First-principles data

Crystal & Symmetry & Method & Highest Gamma-point phonon wavenumber of the calculated cell [cm-1] \\
\hline
TiAs2O6ClF & P3 & r2SCAN+D3(BJ) & 953.0 \\
tetragonal ordered Mg0.5Cd0.5Se & No. 141 & DFT-r2SCAN & 214.7 \\
SnPbC3Si3 & Pm & MACE-MPA-0 (machine-learned potential) & 792.0 \\
orthorhombic AgCu2AsS4 & No. 31 & DFT-r2SCAN & 365.6 \\